Calculated properties

Q: What does detailed balance with unit sticking on r²SCAN+rVV10//rev-vdW-DF2 give for NHNH on the (110) surface of tungsten (remark: the same calculation in rev-vdW-DF2 missed its lab check on binding energies)?
A: The log10 of the desorption rate constant in s⁻¹ (200 °C) is -27.0, the log10 of the desorption rate constant in s⁻¹ (300 °C) is -19.3 and the log10 of the desorption rate constant in s⁻¹ (400 °C) is -13.9.

Task: estimate the r²SCAN+rVV10 with HSE06 band edges result for vanadium (V, which isn't a vacancy) on W's site in 2H-WS2 (P63/mmc) (in the growth that favours it most, with chemical potentials relative to the elements of -3.09 eV for V and -2.63 eV for W) (remark: not checked against measurements).
Answer: formation energy with Fermi level at valence band top (charge -1) 0.40 eV and formation energy with Fermi level in mid gap -0.39 eV